{"formula": "ordered Ge0.125Si0.875", "sg": "No. 25", "case": "[100]–[010] shear strain: +3%", "xc": "GGA-PBEsol", "mean nearest-neighbour (NN) spacing [Å]": 2.356, "shortest Si nearest-neighbour distance [Å]": 2.348, "longest Si–neighbour distance in the first coordination sphere [Å]": 2.396}